Computed values

With r2SCAN molecular dynamics, we obtain for the recoil ejection of TiCl from the surface of TiN(100) slab, bare before N was replaced by 3 Cl at 2.8 per nm² (kick along the outward normal to the group TiCl as a whole with ligands that it shared with its neighbours, which has 1 Ti-N, 3 Ti-Cl and 1 Cl-Ti bonds to the surface and whose Ti lies 0.48 Å below the highest atom, 0.71 nm² cell at 0 K, one trajectory after a recoil of 10.74 eV) a maximum restoring force on TiCl of 3.28 eV/Å, an upward displacement of the TiCl at maximum restoring force of 0.240 Å, an outgoing polar angle θ_out of TiCl at the point of escape of 22 deg, an in-plane translational energy of TiCl on leaving the surface of 0.19 eV, a rovibrational kinetic energy of TiCl as it clears the surface of 1.78 eV and a slab kinetic energy as TiCl clears the surface of 0.65 eV.